Simulation summary

Q: What does r²SCAN give for SrAu5Al2 [Immm]?
A: The abs. cross section per particle volume (small sphere in water, 400–700 nm) is 23 μm²/μm³ and the abs. cross section per particle volume (small sphere in water, 700–1350 nm) is 3.2 μm²/μm³.